Simulation summary

At the r²SCAN+rVV10//rev-vdW-DF2 level, CO2* → CO* + O* on Mo(110) precovered with 10.7 O/nm² (surface cell area 1.12 nm²) (remark: the same calculation in rev-vdW-DF2 missed its lab check on clean surfaces' barriers; the layer has a lower arrangement that the search missed; any barrier to entering the layer is left out) shows an energy of the activated complex relative to the reactant in the gas phase of -0.30 eV.